## dissociative ionization of gaseous ReO$_2$(OH) by electron impact to give ReO$_2$ + OH⁺ + 2 e⁻
ωB97M-V//ωB97X-D3(BJ) results
remark: not checked against measurements
thermochemical onset at 0 K: 18.22 eV

## Ti at the [1$\bar{1}$00](11$\bar{2}$4) STGB in hcp Ru (tilt axis [1$\bar{1}$00], boundary plane (11$\bar{2}$4)), solute on the most highly compressed Ru site, 0.65 nm² of boundary per solute atom
DFT (r2SCAN) results
remark: this method missed its lab check
dopant or impurity segregation energy, bulk Ru substitutional site as zero (negative if trapped): -0.11 eV

## Ga-Zn-O in the amorphous phase (Ga:Zn at. ratio 1:5), Zn atom (neighbours O at 1.95, 1.96, 1.98 and 2.00 Å; nearest metal Zn at 2.75 Å; 4.33 Å from the defect) at an O vacancy (charge +1; the missing O was bonded to 1 Ga and 3 Zn; nearest metals Ga at 1.7 Å, Zn at 1.8 Å, Zn at 2.8 Å, Zn at 2.8 Å and Zn at 3.1 Å)
LAK on r2SCAN geometries results
remark: a learned potential made the glass; this form is never the stable one in HSE06
atomic s spin population ρ$_s$ in the PAW sphere: 0.003 electrons
p contribution to the atom's net spin in its projector augmented-wave (PAW) sphere: 0.004 electrons
net spin of d character in the atom's projector augmented-wave sphere: 0.003 electrons

## bare TiN film surface, (100) orientation, reaction H2 → H* + H* (dissociative adsorption), periodic surface cell, 1.16 nm²
r2SCAN+rVV10 results
q$_B$(reacting Ti, TS): 1.86 e
q$_B$(reacting N, TS): -1.73 e

## (Ga, P) co-doped rutile TiO$_2$ with 1 Ga and 1 P on Ti sites in 8 formula units, relaxed to zero stress, lowest-energy configuration sampled, SG P1
DFT (LDA) results
remark: not checked against measurements; functionals give different space groups
theoretical VBM–CBM gap: 2.02 eV

## wurtzite AlN (space group #186), $\mathrm{Ca_{Al}}$ center, 1E20 defects/cc, defect charge -1, free-carrier scattering off
PBEsol (partly with r2SCAN force constants) + T-matrix and Boltzmann transport results
remark: the same calculation in r2SCAN missed its lab check on dopants that give free carriers; the defect's scattering is probably a little low
κ$_{lat}$ perpendicular to c at 300 K: 151 W/mK
κ$_L$ ∥ c at 300 K: 143 W/mK

## lead-doped tetragonal HfO$_2$ (space group P42/nmc) with Pb on 9.38% of its cation sites and compensating vacancies on 4.69% of its O sites, zero stress, one Hf$_{29}$Pb$_3$O$_{61}$ special quasirandom structure (SQS)
hybrid DFT (HSE06) results
remark: not checked against measurements; the tetragonal cell is distorted, and is tetragonal only on average
smallest pseudocubic lattice constant: 5.111 Å
intermediate edge length of the pseudocubic cell: 5.118 Å
length of the longest pseudocubic cell edge: 5.181 Å

## amorphous 3:1:1 indium-gallium-zinc oxide, O atom (bonded to 1 Ga and 2 Zn; 2.68 Å from the defect) at an O vacancy (charge +2; the missing O was bonded to 1 In and 3 Zn; nearest metals Zn at 2.2 Å, Zn at 2.6 Å, In at 2.7 Å, Zn at 2.7 Å and Zn at 3.3 Å)
HSE06 on r2SCAN geometries results
remark: such values missed their lab check; a learned potential made the glass
¹⁷O quadrupolar coupling constant C_Q: -4.21 MHz

## In-Zn-O in the amorphous phase (In:Zn at. ratio 2:1), O atom (neighbours In at 2.13 Å (which has 6 O), In at 2.16 Å (4 O), In at 2.20 Å (5 O), In at 2.57 Å (6 O); 2.88 Å from the defect) at an O vacancy holding one H (charge -1; as H on metal; the missing O was bonded to 3 In; nearest metals In at 2.0 Å, In at 2.0 Å, In at 2.2 Å, In at 3.3 Å and In at 3.8 Å)
r2SCAN ΔSCF results
remark: not checked against measurements; a learned potential made the glass; the structure isn't a minimum in HSE06; it may ionize in a larger cell; metals trap two of the electrons, and in HSE06 such forms are almost never as stable as charge +1; includes a lasting rearrangement of the glass; without the cell's charged background, about 0.2 eV higher per unit of positive charge
oxygen 1s core-level binding energy minus its mean value in the film without defects: 0.00 eV

## reaction Al(N(CH3)2)2(Cp)* → Al(N(CH3)2)2* + (Cp)* on Al-terminated Al3Ti(110)
optB88-vdW//rev-vdW-DF2 results
remark: this method puts whole depositions too far uphill
reaction energy with each species adsorbed separately: -0.20 eV

## 4H-SiC (space group P63mc), Te on C's site, 4H polytype, quasi-cubic (k) C site, charge +2, no free-carrier scattering, 1e20 defects/cm³
HSE06 (partly with r2SCAN force constants) + T-matrix and Boltzmann transport results
remark: the same calculation in r2SCAN missed its lab check on dopants that give free carriers; the defect's scattering is probably a little low; from a small supercell, whose images affect the defect strongly
κ$_{lat}$ perpendicular to c at 300 K: 151 W/mK
κ$_L$ ∥ c at 300 K: 133 W/mK

## ClF$_3$ at bare θ-TaN(0001) with Ta termination, coverage 1.12 per nm², reacted: split into Cl (on Ta) and 3 × F (on Ta), 3 Cl-F bonds opened
r2SCAN+rVV10 results
remark: the surface is metastable, as it has a lower form
Bader net charge of the original adsorbate: -2.94 e
adsorbate-induced work function change: -0.54 eV

## decomposition of adsorbed MoO(NH$_2$)(OH) to adsorbed MoO(NH$_2$) and OH over the Mo/N-terminated (001) surface of β-Mo$_2$N
r2SCAN+rVV10//rev-vdW-DF2 results
remark: the same calculation in rev-vdW-DF2 missed its lab check
transition-state energy relative to the adsorbed reactant: 0.46 eV

## borophosphosilicate glass (BPSG) with 3 B and 2 P atoms per 14 Si atoms (Si$_{28}$B$_6$P$_4$O$_{75}$ cell), reaction B-O + HCl → B-Cl + H-O of one molecule with one B-O bond, one representative 1.35 Å B–O bond in a 142° B–O–Si linkage, with 3 O ligands on the attacked B and 1 B and 1 Si on the leaving O
r2SCAN+rVV10 results
remark: this method missed its lab check on reaction energies; the glass is a bond-switching model
net reaction energy E$_{rxn}$ (reference: molecule in vacuum and empty glass matrix, negative values favorable): 0.49 eV

## rupture of the Si–N bond of SiF$_3$-NHSiH$_3$ (a model cluster for silicon nitride) by a water molecule with the aid of ethane-1,2-diamine in aqueous solution, with 3 extra explicit water molecules and 1 M etchant, via an associative route
r2SCAN-D4/SMD//B3LYP-D4 results
remark: this method missed its lab check; another path, with a much lower barrier, may be taken instead; ωB97M-V's Si-N barriers are far below those from measured etch rates
maximum Gibbs energy rise from the reactants or any minimum to a later transition state at 25 °C: 41.3 kJ/mol
log10(k$_{Eyring}$/s⁻¹) per bond at 25 °C with 1 mol/L etchant: 5.6

## Ni substituting for Al at the Σ3 (112)[1-10] symmetric tilt grain boundary in CsCl-type NiAl, 2.49 solute atoms per nm²
r2SCAN + Landauer transport results
remark: this method missed its lab check on pure metals' clean boundaries; may not be converged
excess specific resistance relative to the clean boundary: 0.073 fΩ m²
resistance-area product: 0.364 fΩ m²
average electron reflection coefficient: 27.6 %
area-normalised Landauer conductance, G/A: 0.7580 ×10¹⁵ S/m²